Q: What does r²SCAN give for BeTe (F-43m, #216) (pure shear stress on the (111) plane in the [11-2] direction)?
A: The d(Be–Te) of the most stretched bond at shear strain γ = 38.5% is 2.590 Å, the d(Be–Te) of the most stretched bond at shear strain γ = 42% is 2.620 Å and the d(Be–Te) of the most stretched bond at shear strain γ = 45.5% is 2.699 Å.